Simulation summary

W substituting for In, with H added, near the a-HfO2/a-In3GaZn2O8 interface (1.3 Å from interface 1 on the amorphous In3GaZn2O8 side) was studied in TASK (remark: one site in one model; shallow levels aren't counted; includes a wider rearrangement of the stack; its depth differs with its charge), where its q(EF = E_VBM), a-In3GaZn2O8 equals 4 e and its equilibrium charge state at EF = EC in a-In3GaZn2O8 equals 1 e.